Ta-V-Pt compound TaVPt6 in Cmmm, No. 65, biaxial ε∥ = +0.8%, (001) plane by r2SCAN → longest distance from Pt to its first shell of neighbours 2.809 Å, strain normal to the (001) plane -0.550 %
rubidium platinum selenide Rb2PtSe2 in Immm, No. 71, biaxial ε∥ = +1.2%, (100) plane by r2SCAN → longest distance from Pt to its first shell of neighbours 2.498 Å, strain normal to the (100) plane -0.386 %
Ti2Pt2Ni2InAl in P-4m2, at 9 GPa by r2SCAN (remark: doubtful: two programs disagree under PBEsol) → longest distance from Pt to its first shell of neighbours 2.949 Å
ZrSc2Pt3Pd3In3 in Imm2, No. 44, biaxial ε∥ = +2%, (100) plane by r2SCAN → longest distance from Pt to its first shell of neighbours 2.920 Å, strain normal to the (100) plane -1.963 %
MnP-type platinum silicide, biaxial ε∥ = +3%, (100) plane by PBEsol → longest distance from Pt to its first shell of neighbours 2.995 Å, strain normal to the (100) plane -2.542 %
Mo-Pt compound MoPt3 in Pmmn, No. 59, biaxial ε∥ = +0.8%, (100) plane by r2SCAN → longest distance from Pt to its first shell of neighbours 2.874 Å, strain normal to the (100) plane -0.652 %
Ta-Nb-Pt compound Ta2Nb2Pt in Cm, No. 8, uniaxially strained by +1.2% along [010] by r2SCAN → longest distance from Pt to its first shell of neighbours 3.441 Å, mean transverse strain -0.427 %
MgPt5 in Cmmm by r2SCAN → longest distance from Pt to its first shell of neighbours 2.888 Å
Co-Pt compound CoPt3 in C2/m, No. 12, biaxial ε∥ = +1.2%, (001) plane by r2SCAN → longest distance from Pt to its first shell of neighbours 2.810 Å, strain normal to the (001) plane -1.199 %
NbPt in Pmma, -0.8% uniaxial strain along [001] by r2SCAN → longest distance from Pt to its first shell of neighbours 2.898 Å, mean transverse strain 0.224 %
Co-Pt-Cu compound CoPtCu10 in C2/m, No. 12, under an applied pressure of 1.5 GPa by r2SCAN → longest distance from Pt to its first shell of neighbours 2.587 Å, change in volume -0.854 %
B19 VPt in Pmma, +4.5% uniaxial strain along [001] by r2SCAN → longest distance from Pt to its first shell of neighbours 2.904 Å, mean transverse strain -1.080 %
ordered PtSi0.75Ge0.25 in Pm, No. 6, uniaxially strained by -3% along [001] by r2SCAN → longest distance from Pt to its first shell of neighbours 3.023 Å, mean transverse strain 1.082 %
Hf-Ta-Pt compound HfTaPt10 in C2/m, No. 12, biaxial ε∥ = -3%, (001) plane by r2SCAN → longest distance from Pt to its first shell of neighbours 2.948 Å, strain normal to the (001) plane 3.808 %
CaPtGe in Imm2, at 4.5 GPa by r2SCAN → longest distance from Pt to its first shell of neighbours 2.531 Å, change in volume -4.262 %
PdPtAuCu2 in Cm, at 2.5 GPa by r2SCAN → longest distance from Pt to its first shell of neighbours 2.781 Å, change in volume -1.314 %
calcium platinum lead oxide CaPtPb2O6 in Cmmm, No. 65, uniaxially strained by +1.5% along [100] by r2SCAN → longest distance from Pt to its first shell of neighbours 1.995 Å, mean transverse strain -0.472 %
Ta-Pt compound TaPt2 in Cmcm, No. 63, uniaxially strained by +0.75% along [100] by PBEsol → longest distance from Pt to its first shell of neighbours 3.114 Å, mean transverse strain -0.221 %
Ru-Pt-Ni compound Ru2PtNi in Cmmm, No. 65 by r2SCAN → longest distance from Pt to its first shell of neighbours 2.673 Å
W-Pt compound WPt2 in Immm, No. 71, biaxial ε∥ = +2%, (001) plane by r2SCAN → longest distance from Pt to its first shell of neighbours 2.836 Å, strain normal to the (001) plane -1.285 %
Nb-Pt-Al compound Nb2PtAl3 in Cmmm, No. 65 by r2SCAN → longest distance from Pt to its first shell of neighbours 2.964 Å